First-principles data

At the r2SCAN level, FePt6Sn in P4/mmm shows a mean Bader basin volume V_Bader of Fe of 9.6 Å³, a mean Bader basin volume V_Bader of Pt of 16.8 Å³ and a mean Bader basin volume V_Bader of Sn of 13.5 Å³. According to r2SCAN, tetragonal ScPd5Ge in P4/mmm has a mean Bader basin volume V_Bader of Sc of 9.9 Å³, a mean Bader basin volume V_Bader of Pd of 17.8 Å³ and a mean Bader basin volume V_Bader of Ge of 12.7 Å³. At the r2SCAN level, tetragonal RbCu4S3 in P4/mmm shows a mean Bader basin volume V_Bader of Rb of 25.5 Å³, a mean Bader basin volume V_Bader of Cu of 12.5 Å³ and a mean Bader basin volume V_Bader of S of 22.7 Å³. At the r²SCAN+rVV10 level, triclinic C15H12CoN6O3 in P-1 shows a mean Bader basin volume V_Bader of Co of 8.9 Å³, a mean Bader basin volume V_Bader of C of 9.9 Å³, a mean Bader basin volume V_Bader of O of 14.2 Å³, a mean Bader basin volume V_Bader of N of 19.8 Å³ and a mean Bader basin volume V_Bader of H of 5.8 Å³. At the r²SCAN+U level, monoclinic NaSrCrO4 in P21/m shows a mean Bader basin volume V_Bader of Na of 8.7 Å³, a mean Bader basin volume V_Bader of Sr of 17.3 Å³, a mean Bader basin volume V_Bader of Cr of 7.5 Å³ and a mean Bader basin volume V_Bader of O of 17.4 Å³. According to r2SCAN, tetragonal Sr2RhIr3Si4 in P-4m2 has a mean Bader basin volume V_Bader of Sr of 16.2 Å³, a mean Bader basin volume V_Bader of Rh of 19.4 Å³, a mean Bader basin volume V_Bader of Ir of 24.9 Å³ and a mean Bader basin volume V_Bader of Si of 12.4 Å³. According to r2SCAN, SrCaMgAg in F-43m has a mean Bader basin volume V_Bader of Sr of 22.6 Å³, a mean Bader basin volume V_Bader of Ca of 17.9 Å³, a mean Bader basin volume V_Bader of Mg of 37.6 Å³ and a mean Bader basin volume V_Bader of Ag of 43.8 Å³. According to r²SCAN+rVV10, tetragonal AgAuAl2Te4 in I-4 has a mean Bader basin volume V_Bader of Ag of 24.6 Å³, a mean Bader basin volume V_Bader of Au of 29.1 Å³, a mean Bader basin volume V_Bader of Al of 8.6 Å³ and a mean Bader basin volume V_Bader of Te of 42.0 Å³. At the r2SCAN level, HoWC2 in Pnma shows a mean Bader basin volume V_Bader of Ho of 13.3 Å³, a mean Bader basin volume V_Bader of W of 12.8 Å³ and a mean Bader basin volume V_Bader of C of 12.6 Å³. At the r2SCAN level, Y5S6 in C2/m shows a mean Bader basin volume V_Bader of Y of 14.9 Å³ and a mean Bader basin volume V_Bader of S of 29.4 Å³. According to r2SCAN, rhombohedral Na3Sc3HfO8 in R-3m has a mean Bader basin volume V_Bader of Na of 8.3 Å³, a mean Bader basin volume V_Bader of Sc of 8.5 Å³, a mean Bader basin volume V_Bader of Hf of 9.8 Å³ and a mean Bader basin volume V_Bader of O of 16.1 Å³. According to r2SCAN, hexagonal Ti5Ru in P63/mmc has a mean Bader basin volume V_Bader of Ti of 14.7 Å³ and a mean Bader basin volume V_Bader of Ru of 27.0 Å³. According to r2SCAN, tetragonal ordered Ba2.5Sr0.5Mg2 in P4/mmm has a mean Bader basin volume V_Bader of Ba of 39.2 Å³, a mean Bader basin volume V_Bader of Sr of 66.6 Å³ and a mean Bader basin volume V_Bader of Mg of 49.4 Å³. According to r²SCAN+U+rVV10, RbCuMnCl5 in C2/c has a mean Bader basin volume V_Bader of Rb of 26.5 Å³, a mean Bader basin volume V_Bader of Cu of 13.8 Å³, a mean Bader basin volume V_Bader of Mn of 11.1 Å³ and a mean Bader basin volume V_Bader of Cl of 30.3 Å³. At the r²SCAN+U level, SrCuPdF6 in C2 shows a mean Bader basin volume V_Bader of Sr of 17.8 Å³, a mean Bader basin volume V_Bader of Cu of 8.7 Å³, a mean Bader basin volume V_Bader of Pd of 15.1 Å³ and a mean Bader basin volume V_Bader of F of 15.5 Å³. According to r2SCAN, trigonal CsIn(SO4)2 in P-3 has a mean Bader basin volume V_Bader of Cs of 36.4 Å³, a mean Bader basin volume V_Bader of In of 11.2 Å³, a mean Bader basin volume V_Bader of S of 3.5 Å³ and a mean Bader basin volume V_Bader of O of 16.3 Å³. According to r2SCAN, triclinic K2NbSi6O15 in P-1 has a mean Bader basin volume V_Bader of K of 20.8 Å³, a mean Bader basin volume V_Bader of Nb of 10.5 Å³, a mean Bader basin volume V_Bader of Si of 2.8 Å³ and a mean Bader basin volume V_Bader of O of 17.2 Å³. At the r²SCAN+rVV10 level, Al2RhBr8 in C2/m shows a mean Bader basin volume V_Bader of Al of 5.4 Å³, a mean Bader basin volume V_Bader of Rh of 16.7 Å³ and a mean Bader basin volume V_Bader of Br of 37.4 Å³. According to r2SCAN, AuInGa4 in C2/m has a mean Bader basin volume V_Bader of Au of 23.6 Å³, a mean Bader basin volume V_Bader of In of 20.6 Å³ and a mean Bader basin volume V_Bader of Ga of 18.1 Å³. According to r2SCAN, tetragonal FeCo6 in I4/mmm has a mean Bader basin volume V_Bader of Fe of 10.7 Å³ and a mean Bader basin volume V_Bader of Co of 11.2 Å³. At the r2SCAN level, dolomite calcium magnesium carbonate shows a mean Bader basin volume V_Bader of Ca of 11.9 Å³, a mean Bader basin volume V_Bader of Mg of 4.7 Å³, a mean Bader basin volume V_Bader of C of 3.0 Å³ and a mean Bader basin volume V_Bader of O of 14.0 Å³. According to r2SCAN, monoclinic Mg2HfNb3N6 in C2/m has a mean Bader basin volume V_Bader of Mg of 4.5 Å³, a mean Bader basin volume V_Bader of Hf of 10.4 Å³, a mean Bader basin volume V_Bader of Nb of 11.0 Å³ and a mean Bader basin volume V_Bader of N of 12.6 Å³. At the r2SCAN level, orthorhombic MgFe6Ga6 in Immm shows a mean Bader basin volume V_Bader of Mg of 5.9 Å³, a mean Bader basin volume V_Bader of Fe of 12.8 Å³ and a mean Bader basin volume V_Bader of Ga of 16.5 Å³. According to r²SCAN+rVV10, monoclinic ordered Y3GeTe0.5Se1.5 in C2/m has a mean Bader basin volume V_Bader of Y of 16.2 Å³, a mean Bader basin volume V_Bader of Ge of 34.6 Å³, a mean Bader basin volume V_Bader of Te of 37.9 Å³ and a mean Bader basin volume V_Bader of Se of 33.0 Å³.